{"compound": "Si substituting for Sc at the Σ5 (310)[001] symmetric tilt grain boundary in L12 Al3Sc", "system": "solute coverage of 0.95 nm⁻²", "method": "r2SCAN meta-GGA", "remark": "not checked against measurements", "E_seg at the most stable site vs. the same site type in bulk Al3Sc (negative if bound) [eV]": -1.41}